We ran HSE06+D3(BJ) on an iodine-on-selenium substitution (ISe) (site 4 of 4) in SnPtSe4 in P-3m1 (1 in 24) and found that its near-Fermi-level density of states (DOS, window half-width ≈ 0.4 eV) is 0.181 states/eV per atom. When a neutral missing manganese atom (VMn) in Mn2ZnC in P63/mmc (32-atom cell) is calculated with r²SCAN+rVV10, the near-Fermi-level density of states (DOS, window half-width ≈ 0.4 eV) is 0.398 states/eV per atom, the electron spin polarization in an energy window around EF is -31.26 %, the total spin moment per cell is 35.15 μ_B and the largest atomic spin magnetic moment is 2.615 μ_B. We ran DFT (LDA) on a neutral Y vacancy in YZnIn6 in P4/mmm (32-atom cell) and found that its near-Fermi-level density of states (DOS, window half-width ≈ 0.4 eV) is 0.503 states/eV per atom. We ran DFT-HSE06 on a gallium-on-zinc substitution (GaZn) (site 1 of 2) in Ag6Zn6Sn in C2/m (1 in 12) and found that its near-Fermi-level density of states (DOS, window half-width ≈ 0.4 eV) is 0.218 states/eV per atom. We ran r²SCAN+D3(BJ)-ATM on the neutral oxygen interstitial (O_i) in Sc2PBi in R-3m (28-atom cell) and found that its near-Fermi-level density of states (DOS, window half-width ≈ 0.4 eV) is 0.394 states/eV per atom. We ran DFT-PBEsol on a bismuth-on-tungsten substitution (BiW) in monoclinic tungsten diphosphide (1 in 12) and found that its near-Fermi-level density of states (DOS, window half-width ≈ 0.4 eV) is 0.350 states/eV per atom. We ran DFT-HSE06 on a neutral Ru-on-Al antisite in RuPdGaAl in Pmmm (32-atom cell) and found that its near-Fermi-level density of states (DOS, window half-width ≈ 0.4 eV) is 0.275 states/eV per atom. When a zirconium-on-hafnium substitution (ZrHf) in Hf4InSn in P4/mcc (1 in 16) is calculated with DFT-r2SCAN, the near-Fermi-level density of states (DOS, window half-width ≈ 0.4 eV) is 0.675 states/eV per atom. When a germanium-on-silicon substitution (GeSi) in ScPdSi in Pnma (1 in 8) is calculated with SOGGA, the near-Fermi-level density of states (DOS, window half-width ≈ 0.4 eV) is 0.581 states/eV per atom. When Hf6ZrCN6 in Cm is calculated with SCAN+rVV10, the near-Fermi-level density of states (DOS, window half-width ≈ 0.4 eV) is 0.265 states/eV per atom. We ran DFT-PBEsol on a lead-on-gallium substitution (PbGa) in MgIr4Zn2Ga in P4/mmm (1 in 4) and found that its near-Fermi-level density of states (DOS, window half-width ≈ 0.4 eV) is 0.530 states/eV per atom. When MgIrRhAl in F-43m is calculated with TASK (remark: doubtful), the near-Fermi-level density of states (DOS, window half-width ≈ 0.4 eV) is 0.295 states/eV per atom. We ran r²SCAN+D3(BJ) on MgCu2SnTe4 in P-42m (remark: doubtful: the average over energy may be far from the value at the Fermi level itself, and can even change the other way) and found that its near-Fermi-level density of states (DOS, window half-width ≈ 0.4 eV) is 0.190 states/eV per atom. We ran optB88-vdW on neutral zirconium on the indium site (ZrIn) in Zr2PdNi3In2 in P-4m2 (32-atom cell) and found that its near-Fermi-level density of states (DOS, window half-width ≈ 0.4 eV) is 0.687 states/eV per atom. We ran DFT-HSE06 on a lithium-on-aluminum substitution (LiAl) in B2 PdAl (1 in 16) and found that its near-Fermi-level density of states (DOS, window half-width ≈ 0.4 eV) is 0.264 states/eV per atom. When Zr substituting for Ti (site 3 of 3) in MgTi5N6 in C2/m (1 in 15) is calculated with r²SCAN+SOC, the near-Fermi-level density of states (DOS, window half-width ≈ 0.4 eV) is 0.307 states/eV per atom. We ran rev-vdW-DF2 on SrRh2SiGe in Cmme and found that its near-Fermi-level density of states (DOS, window half-width ≈ 0.4 eV) is 0.528 states/eV per atom. We ran N12-SX on Sr2Al3Sn in R-3m and found that its near-Fermi-level density of states (DOS, window half-width ≈ 0.4 eV) is 0.337 states/eV per atom. We ran DFT-HSE06 on Cd substituting for Mg (site 1 of 2) in Mg3HfAu4 in P4/mmm (1 in 12) and found that its near-Fermi-level density of states (DOS, window half-width ≈ 0.4 eV) is 0.380 states/eV per atom. We ran vdW-DF-C09 on TaTiCo3Ru3 in Pm and found that its near-Fermi-level density of states (DOS, window half-width ≈ 0.4 eV) is 1.247 states/eV per atom. When YFeSi in P4/nmm is calculated with DFT-r2SCAN, the near-Fermi-level density of states (DOS, window half-width ≈ 0.4 eV) is 0.767 states/eV per atom. When a gallium-on-tungsten substitution (GaW) in a sheet of WSeTe (25% Ga) is calculated with DFT-HSE06, the near-Fermi-level density of states (DOS, window half-width ≈ 0.4 eV) is 0.188 states/eV per atom. We ran DFT-HSE06 on Zr5Ni3 in P-4m2 and found that its near-Fermi-level density of states (DOS, window half-width ≈ 0.4 eV) is 0.608 states/eV per atom. We ran DFT-HSE06 on a silicon-on-antimony substitution (SiSb) in Ba2MgSbO6 in Fm-3m (1 in 4) (remark: doubtful: the average over energy may be far from the value at the Fermi level itself, and can even change the other way) and found that its near-Fermi-level density of states (DOS, window half-width ≈ 0.4 eV) is 0.485 states/eV per atom. When Pd13Te3 in Fd-3m is calculated with BEEF-vdW, the near-Fermi-level density of states (DOS, window half-width ≈ 0.4 eV) is 0.612 states/eV per atom. We ran DFT-PBEsol on an iron-on-gallium substitution (FeGa) (next to 6 Ga and 6 Ti) in Ti3TaGa2N2 in P3m1 (1 in 8) and found that its near-Fermi-level density of states (DOS, window half-width ≈ 0.4 eV) is 0.472 states/eV per atom, its electron spin polarization in an energy window around EF is -2.52 %, its total spin moment per cell is 1.669 μ_B and its largest atomic spin magnetic moment is 2.284 μ_B. We ran mTASK on a neutral missing titanium atom (VTi) (site 2 of 2) in ordered Hf0.2Ti0.8C in I4/mmm (50-atom cell) (remark: doubtful: the cell's symmetry or starting geometry may have kept it from a lower structure) and found that its near-Fermi-level density of states (DOS, window half-width ≈ 0.4 eV) is 0.183 states/eV per atom. When a zirconium-on-scandium substitution (ZrSc) in Sc2NbSi2 in P4/mbm (1 in 12) is calculated with DFT-PBEsol, the near-Fermi-level density of states (DOS, window half-width ≈ 0.4 eV) is 0.766 states/eV per atom. We ran BEEF-vdW on WC-type ruthenium monoboride and found that its near-Fermi-level density of states (DOS, window half-width ≈ 0.4 eV) is 0.323 states/eV per atom. We ran DFT (LDA) on a tin-on-copper substitution (SnCu) in LTO lanthanum cuprate (1 in 4) and found that its near-Fermi-level density of states (DOS, window half-width ≈ 0.4 eV) is 0.088 states/eV per atom. When a neutral missing aluminum atom (VAl) in Rh2CoAl4 in P4/mmm (28-atom cell) is calculated with DFT-HSE06, the near-Fermi-level density of states (DOS, window half-width ≈ 0.4 eV) is 0.250 states/eV per atom. When an yttrium-on-lanthanum substitution (YLa) in La3HfBi5 in P63/mcm (1 in 12) is calculated with DFT-HSE06, the near-Fermi-level density of states (DOS, window half-width ≈ 0.4 eV) is 0.244 states/eV per atom.